Calculated properties

orthorhombic Mg4La2AuAg (Amm2), (110) surface, 4.0 Å slab / WC (remark: doubtful) / density of states N(E) averaged over approximately E_F ± 0.2 eV 0.839 states/eV per atom